{"formula": "gas-phase reaction Ni(CH2CHCH2)2 + PH3 → Ni(CH2CHCH2)(PH2) + CH3CHCH2", "xc": "CCSD(T)//ωB97X-D3(BJ)", "remark": "the same calculation in ωB97M-V missed its lab check on transition metals' reaction enthalpies; a large T1 diagnostic", "ΔH_rxn at 298 K [kJ/mol]": 78.2}
{"formula": "adatom of oxygen on the (100)-oriented iridium surface", "case": "1.7 O atoms per nm², energetically preferred site", "xc": "rev-vdW-DF2", "remark": "the real surface reconstructs, unlike this one", "lowest of the three vibrational frequencies of O (host atoms fixed) [1/cm]": 112, "second lowest of the three O normal-mode frequencies in a rigid host [1/cm]": 435, "wavenumber ν̃ of the highest of three localised oxygen vibrations in a static lattice [1/cm]": 524}
{"formula": "reaction SiI* + H* → HI* + Si* on Si/Ti-terminated Ti5Si3(0001)", "xc": "optB88-vdW//rev-vdW-DF2", "remark": "the same calculation in rev-vdW-DF2 missed its lab check; the program warned about an electronic state; a much lower path may exist; the path's real top is probably higher; only an estimate, as no saddle converged", "activation barrier with respect to the separately adsorbed reactants [eV]": 2.62}
{"formula": "melt-quenched amorphous InGaZnO4 (quench rate 270 K/ps)", "case": "H atom (neighbours In at 1.79 Å (which has 5 O), Zn at 1.96 Å (3 O); nearest O at 2.50 and 2.74 Å) at an O vacancy holding one H (charge 0; as H on metal; the missing O was bonded to 2 In and 1 Ga; nearest metals Ga at 1.9 Å, In at 2.3 Å, Zn at 2.7 Å, In at 2.7 Å and In at 3.6 Å)", "xc": "HSE06 on r2SCAN geometries", "remark": "not checked against measurements; a learned potential made the glass; it may ionize in a larger cell; this form is never the stable one in HSE06", "A_iso(¹H) [MHz]": 43.6, "smallest-magnitude eigenvalue of the ¹H hyperfine matrix [MHz]": 39.4, "middle eigenvalue of the ¹H hyperfine matrix (ordered by magnitude) [MHz]": 40.0, "principal hyperfine parameter Aii of ¹H (largest in magnitude) [MHz]": 51.3}
{"formula": "scandium-doped o-Hf0.75Zr0.25O2 (Pbcn), dopant content 6.25% of cation sites, compensating oxygen-vacancy content 1.56% of oxygen sites", "case": "no applied stress, one SQS realization with cell contents Hf23Zr7Sc2O63", "xc": "r2SCAN+rVV10", "average volume per cation [Å³]": 36.34}
{"formula": "Ru(10-10) bearing 1.1 terrace Cl per nm²", "case": "etch step *RuO + *Cl → RuOCl(g) (the Ru is an adatom, and takes Cl from the terrace), surface unit cell of 0.92 nm²", "xc": "r2SCAN+rVV10", "remark": "not checked against measurements; r2SCAN+rVV10's magnetism here may be an artefact; the open-shell product is less sure; the saddle may be that of another motion", "overall barrier including desorption (largest rise from any state to a later one) [eV]": 6.54}
{"formula": "interstitial O near the interface of SiO2 on the polar faces of GaN", "case": "6.2 Å into the amorphous SiO2 from interface 1, the Ga face, (0001), of GaN against SiO2, bonded to 1 O + 1 Si at charge +1, bonded to 1 Ga + 1 Si at charge -2", "xc": "HSE06", "remark": "one site in one model; its depth differs with its charge; this method missed its lab check", "(0/-1) charge transition level above the a-SiO2 VBM [eV]": 2.35, "(0/-1) charge transition level below the CBM of amorphous SiO2 [eV]": 5.13, "ε(-1/-2) − E_VBM, GaN [eV]": 2.63, "Ec − E(-1/-2), GaN [eV]": 0.58, "(-1/-2) charge transition level above the a-SiO2 VBM [eV]": 3.70, "(-1/-2) charge transition level below the CBM of amorphous SiO2 [eV]": 3.77}
{"formula": "m-HfO2", "case": "Ti–S defect pair (Ti_Hf–S_O), charge state +1, total spin 1/2, O site with CN = 3 (avg. O–Hf 2.08 Å), point group ≈ C1", "xc": "r2SCAN on HSE06 geometries", "remark": "this charge is never the stable one", "total spin population on the Hf atoms [electrons]": 0.03, "total spin population on the O atoms [electrons]": 0.47, "total spin population on the S atoms [electrons]": 0.49, "total spin population on the Ti atoms [electrons]": 0.01}
{"formula": "GaN(10-10) whose top Ga and N atoms bear one F and one H respectively, with 3 F substituted for each of 1.0 N per nm²", "case": "reaction N(surface) + 3 HF(g) → 3 F(surface) + NH3(g), surface unit cell of 0.99 nm²", "xc": "r2SCAN+rVV10", "remark": "not checked against measurements; a rebuilt layer, which a real surface needn't reach", "cumulative average reaction energy up to this coverage, starting from zero [eV]": -1.01}
{"formula": "amorphous carbon-doped silicon oxide (SiCOH) with a methyl/Si molar ratio of one third (represented by Si30C10O55H30)", "case": "reaction Si-CH3 + CH3OH → Si-OCH3 + CH4 of one molecule with one Si-CH3 bond, at one 1.83 Å bond picked as typical, with the attacked Si bonded to O at 1.61, O at 1.63, O at 1.65 and C at 1.83 Å, and the leaving C to 3 H and 1 Si at angles of 110°, 111° and 112° to the bond, at the transition state", "xc": "r2SCAN+rVV10", "remark": "the glass is a bond-switching model", "QTAIM charge of the attacked Si center [e]": 3.20, "Bader charge of the leaving carbon [e]": -0.62, "net atomic charge of the molecule's O from Bader analysis [e]": -1.29, "transferred-H Bader charge [e]": 0.41}
{"formula": "rutile GeO2", "case": "Ca-on-Ge substitution (Ca_Ge), best-case growth conditions for incorporation, μ_Ca = -6.25 eV and μ_Ge = -3.25 eV with the elemental standard states as zero", "xc": "r2SCAN with HSE06 band edges", "remark": "not checked against measurements", "defect formation energy at the valence band maximum (q = -2) [eV]": 8.47, "formation energy for EF in the middle of the band gap [eV]": 4.72}
{"formula": "Hf0.5Zr0.5O2 in the polar orthorhombic Pca2_1 structure with La replacing 6.25% of the cations and O vacancies on 1.56% (compensating) and 3.12% (uncompensated) of the O sites", "case": "no applied stress, one SQS realization with cell contents Hf15Zr15La2O61", "xc": "HSE06 on r2SCAN+rVV10 geometries", "remark": "not checked against measurements", "theoretical bandgap energy (counting any defect levels) [eV]": 1.11}